Calculated properties

the monoclinic BaLaS4Sc2Se2Tl(1 1 -1) surface [Cc, #9] was studied in r²SCAN, where its surface formation energy equals 0.48 J/m². Within r2SCAN+rVV10, the (010) surface of Ag4Br [Cmcm] is found to have a surface formation energy of 0.15 J/m². Within r²SCAN, the monoclinic Cu2MnO4Sn(1 1 -1) surface [P2/m, #10] is found to have a surface formation energy of 0.74 J/m². the orthorhombic As2BeIn2P2Sn(1 1 2) surface [Fmm2, #42] was studied in r²SCAN, where its surface formation energy equals 0.75 J/m². Within r2SCAN+rVV10, the tetragonal AlRbTe2(1 1 0) surface [I4/mcm, #140] is found to have a surface formation energy of 0.28 J/m². the cubic NiSiTi(1 1 0) surface [F-43m, #216] (no spin) was studied in r²SCAN, where its surface formation energy equals 2.58 J/m². Within r²SCAN, the monoclinic CsGe3Hf3O16Rb2Ta(1 0 -1) surface [Cm, #8] is found to have a surface formation energy of 0.69 J/m². Within r2SCAN+rVV10, the (2 0 3) surface of orthorhombic CTe2 (carbon ditelluride) [Cmce, #64] is found to have a surface formation energy of 0.17 J/m². Within r2SCAN+rVV10, the 1T-molybdenum disulfide(10-11) surface [P-3m1, #164] (remark: perhaps lowered by a distortion) is found to have a surface formation energy of 0.35 J/m². Within r2SCAN+rVV10, the half-Heusler BiHfIr(1 1 1) surface is found to have a surface formation energy of 1.85 J/m². the tetragonal Ga2GeMgN4(1 0 3) surface [I-42m, #121] was studied in r²SCAN, where its surface formation energy equals 2.34 J/m². the triclinic SeTe(1 1 0) surface [P1, #1] was studied in r2SCAN+rVV10, where its surface formation energy equals 0.24 J/m². Within r²SCAN, the (11-1) surface of Ba8In8O19 [Cm] is found to have a surface formation energy of 0.98 J/m². the trigonal N24Ta16TiZr3(10-14) surface [P312, #149] was studied in r²SCAN, where its surface formation energy equals 2.26 J/m². Within r²SCAN, the (310) surface of Cu2Zn2SiS2Cl2 [I-4m2] (remark: perhaps lowered by a distortion) is found to have a surface formation energy of 0.29 J/m². Within r²SCAN, the orthorhombic Co3Mn(0 0 1) surface [Cmmm, #65] is found to have a surface formation energy of 2.59 J/m². Within r2SCAN+rVV10, the triclinic Br2ClI3NbTl(1 -1 0) surface [P1, #1] is found to have a surface formation energy of 0.16 J/m². Within r²SCAN, the hexagonal Al6CoSi2(11-21) surface [P-62m, #189] (no spin) is found to have a surface formation energy of 1.23 J/m². Within r²SCAN, the hexagonal AsMo2Si(20-23) surface [P-6m2, #187] is found to have a surface formation energy of 2.19 J/m². Within r²SCAN, the (0 1 0) surface of monoclinic SrWO4 (strontium tungstate) [P2_1/c, #14] is found to have a surface formation energy of 0.40 J/m². the tetragonal Al2As6Ga3Zn(2 0 1) surface [P-4m2, #115] was studied in r²SCAN, where its surface formation energy equals 0.76 J/m². the rhombohedral C7Mo4Ti3(01-18) surface [R-3m, #166] was studied in r²SCAN, where its surface formation energy equals 2.79 J/m². the zinc-blende cadmium selenide(1 1 0) surface was studied in r²SCAN, where its surface formation energy equals 0.37 J/m². Within r2SCAN+rVV10, the (0001) surface of Sn3TeS5 [P31m] is found to have a surface formation energy of 0.14 J/m². Within r²SCAN, the CuAu-ordered In0.5Ga0.5P(1 0 0) surface is found to have a surface formation energy of 0.78 J/m². the monoclinic Mg3RhY(0 1 2) surface [P2_1/m, #11] was studied in r²SCAN, where its surface formation energy equals 0.95 J/m². the tetragonal Pd2PtTa(1 1 2) surface [I4/mmm, #139] was studied in r²SCAN, where its surface formation energy equals 1.99 J/m². Within r²SCAN, the monoclinic CuNaS3Si(1 0 0) surface [Cc, #9] is found to have a surface formation energy of 0.20 J/m². the tetragonal AlBaGe3(1 1 2) surface [I4mm, #107] was studied in PBEsol, where its surface formation energy equals 0.65 J/m². Within r²SCAN, the orthorhombic BCoNi(1 3 1) surface [Fmmm, #69] is found to have a surface formation energy of 2.48 J/m². Within r²SCAN, the tetragonal CoS2Zn(1 0 0) surface [I-42d, #122] is found to have a surface formation energy of 0.95 J/m². Within r²SCAN, the cubic C16PSi15(2 1 1) surface [I-43m, #217] is found to have a surface formation energy of 3.53 J/m².